First-principles data

[r2SCAN+rVV10] P4mm PbZr0.5Ti0.5O3(001) ferroelectric capacitor with LaO-terminated LaNiO3(001) top and bottom electrodes in short circuit, 17 cation planes thick, ending in (Zr,Ti)O2, ordered alloy, cubic perovskite LaNiO3 strained to fit the film, abrupt single-domain model, planes counted from the interface that the polarization points away from (remark: not checked against measurements; the electrode is strained by up to 5.1%): out-of-plane polar cation-anion offset in cation plane 13 = 0.29 Å, out-of-plane polar cation-anion offset in cation plane 14 = 0.38 Å, out-of-plane polar cation-anion offset in cation plane 15 = 0.28 Å, out-of-plane polar cation-anion offset in cation plane 16 = 0.39 Å, out-of-plane polar cation-anion offset in cation plane 17 = 0.25 Å
[r2SCAN+rVV10] shorted BaTiO3-based FeCAP (P4mm phase, (001) orientation) with Fe(001) electrodes, 16 cation planes thick, ending in TiO2 below and BaO above, bcc Fe strained to fit the film, abrupt single-domain model, polarized away from the top interface, reached by spontaneous reversal from the opposite polarity, planes counted from the interface that the polarization points away from (remark: not checked against measurements): out-of-plane polar cation-anion offset in cation plane 13 = 0.10 Å, out-of-plane polar cation-anion offset in cation plane 14 = 0.11 Å, out-of-plane polar cation-anion offset in cation plane 15 = 0.11 Å, out-of-plane polar cation-anion offset in cation plane 16 = 0.05 Å